Calculations on Bi2NiO6Ti (R3, #146) with r2SCAN+U yield a formation energy of -1.92 eV/atom.